Formula & Space group & Method & Result \\
\hline
Mg₃Ag₄Zn₄ & I4/mmm & r2SCAN & average net Bader charge per Mg atom 1.56 e; average net Bader charge per Ag atom -0.97 e; average net Bader charge per Zn atom -0.20 e \\
C3HI2NS & P21/c & r²SCAN+rVV10 & average net Bader charge per C atom 0.11 e; average net Bader charge per H atom 0.10 e; average net Bader charge per N atom -1.27 e; average net Bader charge per S atom 0.34 e; average net Bader charge per I atom 0.24 e \\
La₂FeC₄ & Ibam & r2SCAN & average net Bader charge per La atom 1.70 e; average net Bader charge per Fe atom 0.68 e; average net Bader charge per C atom -1.02 e \\
La8CoRhIr2 & P2/m & r2SCAN & average net Bader charge per La atom 1.05 e; average net Bader charge per Co atom -1.84 e; average net Bader charge per Rh atom -2.07 e; average net Bader charge per Ir atom -2.25 e \\